First-principles data

- cesium nickel sulfide Cs2Ni3S4 in Fmmm, #69, temperature: 600, bands: hse06, carriers: electrons, doping: 21: perturbation theory (r²SCAN) electronic relative permittivity ε_el provided to AMSET 6.1